gaseous Ni(OMe)⁺ (triplet, cation of: methoxonickel) was studied in ωB97X-D3(BJ), where its Ni-O distance equals 1.702 Å.